First-principles data

NbRu2N3 (No. 164)
functional: SevenNet-0 (machine-learned potential)
remark: doubtful: it relaxed to a cell whose proportions differ from the given one's by over 8%
heat of formation: 0.0 eV per atom